DFT results

## (101)-oriented alpha-cristobalite SiO2 with 4.9 Q3 Si-OH surface sites per nm², band of the O-H stretch of OH bonded to Hf and Si (one mode per cell) at the reacting site after the step O-HfCl3* + NH3 → O-HfCl2(NH2)* + HCl (earlier: HfCl4 binds at O-H and loses Cl as HCl), computational cell 1.6 nm² in area
rev-vdW-DF2 results
remark: such values missed their lab check in r2SCAN+rVV10; the product may have lower forms
ν̃_harm: 3541 cm^-1

## hydroxylated monoclinic HfO2(-111), with 2.3 terminal OH and 2.3 bridging OH per nm², surface O atom (bonded to Hf, and to Hf of the adsorbate; accepting an H bond from O; 0.1 Å above the adsorbate-free surface's top heavy atom) beside the adsorbed product of the step O-H* + Hf(MeCp)2Me(OMe) → O-Hf(MeCp)2(OMe)* + CH4, coverage 0.76 per nm²
PBEsol ΔSCF on r²SCAN+rVV10 geometries results
remark: its lab check passed, but had no case like this; the product may have lower forms
O 1s XPS peak position on a binding-energy scale zeroed at the adsorbate-free surface's vacuum level and calibrated with one measured line: 534.93 eV
O 1s core-level shift with respect to the substrate line: -0.42 eV